[DFT (PBEsol)] trigonal Ti3NbAl2C2 (#156), neutral C vacancy (next to 6 Ti), 32-atom supercell: electronic density of states near the Fermi level (within about 0.4 eV) = 0.465 states/eV per atom
[DFT-LDA] trigonal Ta2CN (#156), O substitutional on N, doped with 25% oxygen and biaxially strained by -3% in the (0001) plane: electronic density of states near the Fermi level (within about 0.4 eV) = 0.462 states/eV per atom
[DFT (PBEsol)] HfTa2C3 (I4/mmm): electronic density of states near the Fermi level (within about 0.4 eV) = 0.289 states/eV per atom
[DFT (PBEsol)] hexagonal NaPt3B (#191), Se substitutional on B, 16.7% Se doping: electronic density of states near the Fermi level (within about 0.4 eV) = 0.298 states/eV per atom
[r2SCAN meta-GGA] orthorhombic Hf3Si3P8 (#44), Zr substitutional on Hf (site 1 of 2), substitution level 1/6: electronic density of states near the Fermi level (within about 0.4 eV) = 0.291 states/eV per atom
[DFT (PBE)] delta-MoN (P63mc), Ru substituting for Mo (site 2 of 2), 1 in 16: electronic density of states near the Fermi level (within about 0.4 eV) = 0.404 states/eV per atom
[DFT (PBE)] MoAlGe (P3212): electronic density of states near the Fermi level (within about 0.4 eV) = 0.476 states/eV per atom
[DFT-LDA] monoclinic V2Mo8Ge3Si3 (#5): electronic density of states near the Fermi level (within about 0.4 eV) = 0.647 states/eV per atom
[GFN1-xTB (tight binding)] NbW2SnS8 (P-6m2), Se substituting for S (site 2 of 4), 1 in 24 (remark: doubtful: it relaxed to a cell whose proportions differ from the given one's by over 8%): electronic density of states near the Fermi level (within about 0.4 eV) = 0.286 states/eV per atom
[optB88-vdW] cubic PdAs2 (#205), Cu substitutional on Pd, substitution level 1/8: electronic density of states near the Fermi level (within about 0.4 eV) = 0.340 states/eV per atom
[DFT (PBEsol)] cubic Be4ReGa (#216), neutral Ga vacancy, 24-atom supercell: electronic density of states near the Fermi level (within about 0.4 eV) = 0.402 states/eV per atom
[DFT-LDA] rock-salt TiN, O substitutional on N, substitution level 1/16: electronic density of states near the Fermi level (within about 0.4 eV) = 0.410 states/eV per atom
[DFT (PBE)] orthorhombic TiNbSi4 (#22), neutral Ti vacancy, 36-atom supercell: electronic density of states near the Fermi level (within about 0.4 eV) = 0.311 states/eV per atom
[DFT-LDA] tetragonal ZnMn2Se4 (#141), neutral Mn-on-Zn antisite defect, 28-atom supercell: electronic density of states near the Fermi level (within about 0.4 eV) = 0.552 states/eV per atom, spin polarisation of the electronic states near the Fermi level = 31.05 %, net magnetic moment of the simulation cell (spin only) = 36.33 μ_B, highest spin moment of any atom = 4.188 μ_B
[DFT (PBE)] hexagonal InMnO3 (#194), Sn substitutional on Mn, 25% Sn doping (remark: not the ground state; doubtful): electronic density of states near the Fermi level (within about 0.4 eV) = 0.167 states/eV per atom, spin polarisation of the electronic states near the Fermi level = 22.40 %
[r2SCAN+rVV10] orthorhombic W3ReS8 (#25), Cl substitutional on S (site 4 of 4), 6.25% Cl doping: electronic density of states near the Fermi level (within about 0.4 eV) = 0.129 states/eV per atom
[SCAN] Heusler FeCo2Ge (#225): electronic density of states near the Fermi level (within about 0.4 eV) = 0.220 states/eV per atom, spin polarisation of the electronic states near the Fermi level = 41.76 %, highest spin moment of any atom = 3.096 μ_B
[DFT-LDA] NaCl-type InSe: electronic density of states near the Fermi level (within about 0.4 eV) = 0.409 states/eV per atom
[DFT (PBE)] Ga2AsSb (R3m): electronic density of states near the Fermi level (within about 0.4 eV) = 0.042 states/eV per atom
[vdW-DF2] cubic CoNi3Si8 (#221), neutral Co interstitial, 24-atom supercell: electronic density of states near the Fermi level (within about 0.4 eV) = 0.223 states/eV per atom
[DFT (PBE)] trigonal AlIn5N3P3 (#157): electronic density of states near the Fermi level (within about 0.4 eV) = 0.143 states/eV per atom, mixing enthalpy with respect to P3m1 Al2NP and P3m1 In2NP = 24.82 meV atom⁻¹
[r2SCAN meta-GGA] monoclinic VNbO4 (#14): electronic density of states near the Fermi level (within about 0.4 eV) = 0.239 states/eV per atom, spin polarisation of the electronic states near the Fermi level = 87.71 %, highest spin moment of any atom = 1.415 μ_B
[DFT (PBE)] TaV2 Laves phase (#227): electronic density of states near the Fermi level (within about 0.4 eV) = 1.060 states/eV per atom
[DFT (PBEsol)] WC-type NbN (P-6m2), S substituting for N, 5.56% S: electronic density of states near the Fermi level (within about 0.4 eV) = 0.114 states/eV per atom